With HSE06 on r²SCAN geometries, we obtain for a Ga atom (bonded to 4 O; 3.73 Å from the defect) at interstitial H (charge -1; as a hydroxyl; nearest metals Ga at 2.4 Å, Ga at 2.4 Å, In at 2.6 Å, In at 2.7 Å and In at 2.9 Å) in a-InGaZnO4 cooled at a rate of 3 × 10¹² K/s (remark: such values missed their lab check; a learned potential made the glass; metals trap two of the electrons, and in HSE06 such forms are almost never as stable as charge +1; the sign means little, as η is near 1) a ⁷¹Ga NMR quadrupolar coupling parameter C_Q of -19.1 MHz. Calculations on the reaction O-H* + O-Si(SiCl3)Cl2* → (O)2Si(SiCl3)Cl* + HCl (later ligand exchange; following O-H* + Si2Cl6 → O-Si(SiCl3)Cl2* + HCl; the grafted Si is bonded to one O of the surface; SiCl3 = trichlorosilyl) on a-SiO2 surface, OH coverage 4.1 nm⁻² (surface supercell of 1.45 nm²) with r²SCAN+rVV10 (remark: not checked against measurements; one patch of a glass that a learned potential made) yield an E_rxn to the isolated products, best site sampled of 0.93 eV. Calculations on the reaction HfCl4 → HfCl3* + Cl* at a full inhibitor layer of butanoic acid (bound by nPrCOOH → C4H7O2* + ½ H2; 6.3 per nm²) on clean Ru(0001) (surface cell area 1.57 nm², p = 10 Pa) with transition-state theory on rev-vdW-DF2//r²SCAN+rVV10 (remark: not checked against measurements; from a constrained structure, not a true saddle; the inhibitors move aside, over an unknown barrier; with estimated vibrations) yield an activation energy for reaction out of the adsorbed state from the Arrhenius equation at 250 °C of 3.06 eV, a log k (base 10, k in s⁻¹) for the surface reaction from the adsorbed state at 250 °C of -17.5 and a log10 of the reaction probability at 250 °C of -32.2. With PBEsol (partly with r²SCAN force constants) + T-matrix and Boltzmann transport, we obtain for C on O's site in monoclinic HfO2 [P21/c] (threefold O site, charge +4, C relaxed off the site, like an interstitial beside a vacancy, no free-carrier scattering, 1e20 defects/cm³, averaged over directions) (remark: the same calculation in r2SCAN missed its lab check on dopants that give free carriers; the defect's scattering is probably a little low; the host's anharmonic force constants fit less well than usual) a lattice thermal conductivity reduction at 300 K of 33 % and an excess thermal resistivity at 300 K of 37 m K/kW. With transition-state theory on r²SCAN+rVV10, we obtain for an individual Au adatom on the (2×1) reconstruction of Si(100) with all dimer atoms singly Cl-terminated (remark: this method missed its lab check on barriers; it lies within the top layers, so is no ordinary adatom) a rate constant k_hop(25 °C) per path, easiest direction of 2.9e+10 s⁻¹.